Calculations on the (10-10) surface of Sc-Ni-Ga compound ScNi₃Ga₂ in P6₃/mmc (7.0 Å thick film) with r2SCAN yield a surface formation energy of 2.03 J m-2.